DFT results

Sr2YF7 [P-1, no. 2]
functional: r²SCAN
calculated band gap: 7.43 eV

AgAu2O4 [Cmmm, no. 65]
functional: r²SCAN
shear modulus: 15 GPa
Young's modulus: 41 GPa

Cu2ZrO4 [P-1, no. 2]
functional: r²SCAN
largest atomic moment: 0.60 μB
magnetisation: 0.00 T
lead of parallel spins over the best other order: -36 meV per magnetic atom

Bi2Ni2O5 [C2/m, no. 12]
functional: r²SCAN+U+rVV10
largest atomic moment: 1.68 μB
magnetisation: 0.00 T
lead of parallel spins over the best other order: -0.7 meV per magnetic atom

ZrTa2O6 [Pbcn, no. 60]
functional: HSE
net magnetic moment: 0.00 μB per atom

Al2SeF4 [C2/m, no. 12]
functional: r²SCAN+rVV10
density: 3.32 g/cm³
energy above competing phases: 40 meV/atom
cohesive energy: 5.14 eV/atom

molybdenum dinitride (MoN2) [Fd-3m, no. 227]
functional: r²SCAN
calculated band gap: 0.36 eV

Ag3RhHfO5 [Pc, no. 7]
functional: r²SCAN
net magnetic moment: 0.00 μB per atom

TiSn2 [I4/mcm]
functional: r²SCAN
formation energy: -0.18 eV per atom

TiIr2O7 [P2/m, no. 10]
functional: r²SCAN+rVV10
net magnetic moment: 0.04 μB per atom

CuMnBO3 [P1, no. 1]
functional: r²SCAN+U
shear modulus: 12 GPa
Young's modulus: 34 GPa

CoPd2Au4Zn5 [P4/mmm, no. 123]
functional: r²SCAN
formation energy: -0.27 eV per atom